SiSn (P63mc) was studied in DFT-PBEsol, where its Hill-averaged shear modulus G_H equals 37.33 GPa, its E_Hill equals 93.18 GPa, its energy relative to the Pmm2 phase equals 1.22 meV/atom, its isotropic Poisson ratio (VRH) equals 0.248, its empirical Vickers hardness estimate equals 5.637 GPa and its longitudinal acoustic velocity (polycrystalline average) equals 4.960 km s⁻¹. Within PET-MAD-S 1.6 (machine-learned potential), orthorhombic LaInO3 (Pnma) ((001) in-plane biaxial strain of +2%, no out-of-plane cell relaxation) is found to have an elastic strain energy of 11.21 meV/atom and a mean in-plane stress σ_∥ (positive = tensile) of 6.091 GPa.